Computed values

Cs5Ca2Sn2Cl13 [I4mm], (100) surface by r2SCAN+rVV10 → surface energy γ 0.2 J m-2
intermetallic Y$_{3}$Rh$_{2}$Cu$_{2}$Zn$_{4}$ [Immm] by r2SCAN meta-GGA → magnetic moment 0.0 μB per atom